With MACE-MPA-0+D3(BJ) (machine-learned potential), we obtain for a two-dimensional crystal of YTeBr [Pmmn] (2-layer slab) a cleavage energy Ecl of 0.20 J/m^2.
With r²SCAN+D3(BJ), we obtain for a two-dimensional crystal of Bi₃Se₄ [R-3m] (2-layer slab) a cleavage energy Ecl of 0.30 J/m^2.